Rb2PdCl3I (space group Amm2), neutral Rb interstitial, 28-atom cell, from the pure elements
functional: r2SCAN
formation energy: -1.90 eV

LaIr2Ge (space group I41/amd), Si substituting for Ge, 25% Si
functional: r2SCAN
lattice constant a: 4.177 Å
lattice constant c: 35.92 Å
mean distance from the doped site to its 5 nearest neighbours: 2.411 Å
change in volume per atom: -1.095 %

V4CrMn (space group P4/mmm), (110) surface, 4.1 Å film
functional: PBEsol
work function: 4.66 eV

PbSr3O5 (space group #215)
functional: HSE06
volume: 18.6 Å³ per atom